With r²SCAN on HSE06 geometries, we obtain for a H–Ge defect pair (H$_{\mathrm{i}}$–Ge$_{\mathrm{Si}}$) in 4H-SiC [P6$_{3}$mc] (4H polytype, charge 0, spin 1/2, on the quasi-cubic site of Si, about Cs symmetry, nucleus: C with 4 Si at 1.88 to 1.90 Å, 2.3 Å from the atom with the most spin) (remark: this charge is never the stable one; in a test radical the isotropic part was over 25% off the all-electron value) a ¹³C Fermi contact term a of 20.4 MHz and a ¹³C anisotropic hyperfine parameter b (A∥ = a + 2b) of 4.99 MHz. With DD-PBE0 on HSE06 geometries, we obtain for interstitial N in C [Fd-3m] (charge 0, spin 1/2, about C2v symmetry, nucleus: C with 4 C at 1.42 to 1.58 Å, 1.42 Å from the atom with the most spin, mean of 2 alike) a ¹³C Fermi contact term a of -24.2 MHz, a ¹³C anisotropic hyperfine parameter b (A∥ = a + 2b) of -1.43 MHz and a Voronoi spin population of the atom of -0.001 electrons.